Simulation summary

Calculations on intermetallic Co3Ni7 (Amm2, orthorhombic) with DFT (r2SCAN) yield an atomic volume of 10.6 Å^3/atom.
Calculations on manganese titanium antimonide (Mn2TiSb) (Fm-3m, cubic) with DFT (r2SCAN) yield a minimum Mn–Sb interatomic distance of 2.75 angstrom and a minimum Mn–Ti interatomic distance of 2.75 angstrom.
Calculations on intermetallic RhGa6 (C2/c, monoclinic) with DFT (r2SCAN) yield an average atomic basin volume of rhodium from Bader analysis of 18.7 Å³ and an average atomic basin volume of gallium from Bader analysis of 15.9 Å³.
Calculations on Tl2TcBr4Cl2 (C2/m, monoclinic) with r²SCAN+rVV10 yield a formation energy of -0.96 eV per atom.